Crystal & Symmetry & Theory & Result \\
\hline
C2Cr2V & Cmcm, #63 & r2SCAN meta-GGA & density 6.18 g/cm³; states at Fermi level 0.598 per eV per atom \\
Mg15RuS16 & Im-3m & r2SCAN+rVV10 & shear modulus 59 GPa; Young's modulus 143 GPa \\